Crystal	Symmetry	Case	Functional	Remark	Vacuum work function [eV]
As₂Fe₂Sr (101)	I4/mmm, No. 139	thickness t = 11.3 Å	DFT-PBE	doubtful	4.25
Ru2HgSi	P4/mmm	(110) surface, 4.1 Å film	DFT-PBEsol	-	4.74
As₃Mg₂Sn₂ (112̄0)	R3m, No. 160	thickness t = 4.0 Å	DFT-PBEsol	-	4.70
AlCSiTa (112̄0)	R3m, No. 160	thickness t = 4.5 Å	AM05	-	3.92